With rVV10, we obtain for IAtCl2 (P-1) (P = 0.5 GPa) (remark: doubtful: the gap is so narrow that the bands may be inverted) a reciprocal of the direction-averaged inverse hole effective mass of 0.445 m₀.
With WC, we obtain for MgCd5Se3Te3 (Pm) a reciprocal of the direction-averaged inverse hole effective mass of 0.194 m₀.
Calculations on Mg2PbGeO4 (Cm) with DFT-LDA (remark: doubtful) yield a reciprocal of the direction-averaged inverse hole effective mass of 2.574 m₀.
Calculations on MgCu2SiSe4 (Pmn21) (-1% uniaxial strain along [010]) with GGA-PBEsol yield a reciprocal of the direction-averaged inverse hole effective mass of 0.380 m₀, a strain-induced change in total energy of 0.456 meV/atom and a stress along the uniaxial loading direction (positive for tension) of -0.634 GPa.